Zn$_{3}$BeTe$_{4}$ [P$\bar{4}$3m, no. 215]; a calculation of effective masses (r2SCAN on HSE06's structure, without spin-orbit coupling); distance from the electrons' edge to the other spin's: 0.00 eV; electrons' distance to the next band at their edge: 0.00 eV; holes' least distance to the next band, among the states near their edge: 0.00 eV; hole mass in the lightest direction: 0.54 mₑ; hole mass in the heaviest direction: 0.54 mₑ; distance from the holes' edge to the other spin's: 0.00 eV
PbB$_{2}$Se$_{4}$ [Pmna, no. 53]; a calculation of effective masses (r2SCAN on HSE06's structure, without spin-orbit coupling); distance from the electrons' edge to the other spin's: 0.00 eV; electrons' distance to the next band at their edge: 1.20 eV; holes' least distance to the next band, among the states near their edge: 0.00 eV; hole mass in the lightest direction: 0.48 mₑ; distance from the holes' edge to the other spin's: 0.00 eV; holes' distance to the next band at their edge: 0.00 eV
MgTiN$_{2}$ [I4$_{1}$/amd, no. 141]; a calculation of effective masses (r2SCAN on HSE06's structure, without spin-orbit coupling); distance from the electrons' edge to the other spin's: 0.00 eV; electrons' distance to the next band at their edge: 1.64 eV; holes' least distance to the next band, among the states near their edge: 0.00 eV; hole mass in the lightest direction: 0.37 mₑ; hole mass in the heaviest direction: 0.72 mₑ; distance from the holes' edge to the other spin's: 0.00 eV
In$_{2}$Se$_{5}$ [C2/c, no. 15]; a calculation of effective masses (r2SCAN on HSE06+D3's structure, without spin-orbit coupling); distance from the electrons' edge to the other spin's: 0.00 eV; electrons' distance to the next band at their edge: 0.11 eV; holes' least distance to the next band, among the states near their edge: 0.00 eV; hole mass in the lightest direction: 1.15 mₑ; hole mass in the heaviest direction: 14.44 mₑ; distance from the holes' edge to the other spin's: 0.00 eV
Ba2HfO4 [I4/mmm]; a calculation of effective masses (r2SCAN on HSE06's structure, without spin-orbit coupling); distance from the electrons' edge to the other spin's: 0.00 eV; electrons' distance to the next band at their edge: 0.24 eV; holes' least distance to the next band, among the states near their edge: 0.24 eV; hole mass in the lightest direction: 0.93 mₑ; hole mass in the heaviest direction: 3.39 mₑ; distance from the holes' edge to the other spin's: 0.00 eV
AsTeSe$_{2}$ [P1, no. 1]; a calculation of effective masses (r2SCAN on HSE06's structure, without spin-orbit coupling); distance from the electrons' edge to the other spin's: 0.00 eV; electrons' distance to the next band at their edge: 0.51 eV; holes' least distance to the next band, among the states near their edge: 0.02 eV; hole mass in the lightest direction: 1.94 mₑ; hole mass in the heaviest direction: 7.68 mₑ; distance from the holes' edge to the other spin's: 0.00 eV
zinc-blende MgS; a calculation of effective masses (r2SCAN on HSE06's structure, without spin-orbit coupling); distance from the electrons' edge to the other spin's: 0.00 eV; electrons' distance to the next band at their edge: 4.44 eV; holes' least distance to the next band, among the states near their edge: 0.00 eV; hole mass in the lightest direction: 1.58 mₑ; hole mass in the heaviest direction: 1.58 mₑ; distance from the holes' edge to the other spin's: 0.00 eV
RbCO2N3 [Pm]; a calculation of effective masses (r2SCAN on HSE06's structure, without spin-orbit coupling); distance from the electrons' edge to the other spin's: 0.00 eV; electrons' distance to the next band at their edge: 2.79 eV; holes' least distance to the next band, among the states near their edge: 0.17 eV; hole mass in the lightest direction: 3.14 mₑ; distance from the holes' edge to the other spin's: 0.00 eV; holes' distance to the next band at their edge: 0.35 eV
pyrite-type MgTe2 [Pa-3]; a calculation of effective masses (r2SCAN on HSE06's structure, without spin-orbit coupling); distance from the electrons' edge to the other spin's: 0.00 eV; electrons' distance to the next band at their edge: 1.34 eV; holes' least distance to the next band, among the states near their edge: 0.00 eV; hole mass in the lightest direction: 0.58 mₑ; hole mass in the heaviest direction: 0.58 mₑ; distance from the holes' edge to the other spin's: 0.00 eV
orthorhombic SnWO$_{4}$; a calculation of effective masses (r2SCAN on HSE06's structure, without spin-orbit coupling); distance from the electrons' edge to the other spin's: 0.00 eV; electrons' distance to the next band at their edge: 0.05 eV; holes' least distance to the next band, among the states near their edge: 0.00 eV; hole mass in the lightest direction: 2.48 mₑ; hole mass in the heaviest direction: 4.71 mₑ; distance from the holes' edge to the other spin's: 0.00 eV
Mg3SeS2 [P-3m1]; a calculation of effective masses (r2SCAN on HSE06's structure, without spin-orbit coupling); distance from the electrons' edge to the other spin's: 0.00 eV; electrons' distance to the next band at their edge: 1.61 eV; holes' least distance to the next band, among the states near their edge: 0.00 eV; hole mass in the lightest direction: 0.73 mₑ; hole mass in the heaviest direction: 38.47 mₑ; distance from the holes' edge to the other spin's: 0.00 eV
RbInBr4 [Pnna]; a calculation of effective masses (r2SCAN on HSE06's structure, without spin-orbit coupling); distance from the electrons' edge to the other spin's: 0.00 eV; electrons' distance to the next band at their edge: 0.39 eV; holes' least distance to the next band, among the states near their edge: 0.00 eV; hole mass in the lightest direction: 2.70 mₑ; hole mass in the heaviest direction: 12.02 mₑ; distance from the holes' edge to the other spin's: 0.00 eV